Calculated properties

RuO2Br⁺ → Br⁺ + RuO2 in the gas phase / ωB97M-V//ωB97X-D3(BJ) (remark: not checked against measurements; a ground state's spin is unsure) / dissociation energy at 0 K: 3.76 eV
elimination of a neutral Hf atom from gaseous Hf(OH)⁻ to form OH⁻ / ωB97M-V//ωB97X-D3(BJ) (remark: not checked against measurements; an electronic state is unsure; an atom's spin-orbit lowering may be too small; more diffuse functions might bind the anion more; the ion is at best metastable) / dissociation energy at 0 K: 3.78 eV
unimolecular decomposition of the free GeHF2 cation to H + GeF2⁺ / ωB97M-V//ωB97X-D3(BJ) (remark: not checked against measurements) / dissociation energy at 0 K: 3.50 eV
the gas-phase dissociation SiH2(PMe3)⁺ → SiH(PMe3) + H⁺ / ωB97M-V//ωB97X-D3(BJ) (remark: not checked against measurements) / dissociation energy at 0 K: 10.03 eV
reaction Fe(CO)2(NO)2⁺(g) → Fe(CO)(NO)2(g) + CO⁺(g) / ωB97M-V//ωB97X-D3(BJ) (remark: not checked against measurements; spin-contaminated) / dissociation energy at 0 K: 7.47 eV
breakup of the free negative ion IrBr3⁻ into IrBr2⁻ and Br fragments / ωB97M-V//ωB97X-D3(BJ) (remark: not checked against measurements; a ground state's spin is unsure) / dissociation energy at 0 K: 2.21 eV
reaction Mn(CO)4⁺(g) → Mn(CO)3(g) + CO⁺(g) / ωB97M-V//ωB97X-D3(BJ) (remark: not checked against measurements; the double hybrid and the other functionals disagree; far from the other functionals; a ground state's spin is unsure) / dissociation energy at 0 K: 8.79 eV
gas-phase dissociation InMe2⁺ → InMe⁺ + CH3 / ωB97M-V//ωB97X-D3(BJ) (remark: not checked against measurements) / dissociation energy at 0 K: 2.71 eV
gas-phase dissociation GeMe3(acac)⁻ → GeMe2(acac) + CH3⁻, acac: acetylacetonato / ωB97M-V//ωB97X-D3(BJ) (remark: not checked against measurements; the ion is at best metastable) / dissociation energy at 0 K: 2.45 eV
unimolecular decomposition of the free SiFBr2 cation to F + SiBr2⁺ / ωB97M-V//ωB97X-D3(BJ) (remark: not checked against measurements) / dissociation energy at 0 K: 5.94 eV
unimolecular decomposition of the free WOCl cation to Cl + WO⁺ / ωB97M-V//ωB97X-D3(BJ) (remark: not checked against measurements) / dissociation energy at 0 K: 3.96 eV
the gas-phase dissociation InMe(OH)2⁺ → In(OH)2⁺ + CH3 / ωB97M-V//ωB97X-D3(BJ) (remark: not checked against measurements) / dissociation energy at 0 K: 0.84 eV
unimolecular decomposition of the free WHF cation to F + WH⁺ / ωB97M-V//ωB97X-D3(BJ) (remark: not checked against measurements) / dissociation energy at 0 K: 5.37 eV
the gas-phase dissociation B(OH)2⁻ → B(OH) + OH⁻ / ωB97M-V//ωB97X-D3(BJ) (remark: not checked against measurements) / dissociation energy at 0 K: 2.92 eV
gas-phase dissociation GaMe2(OtBu)⁺ → GaMe(OtBu)⁺ + CH3 / ωB97M-V//ωB97X-D3(BJ) (remark: not checked against measurements) / dissociation energy at 0 K: 0.92 eV
the gas-phase dissociation ZrF3(OH)⁻ → ZrF2(OH) + F⁻ / ωB97M-V//ωB97X-D3(BJ) (remark: not checked against measurements) / dissociation energy at 0 K: 3.57 eV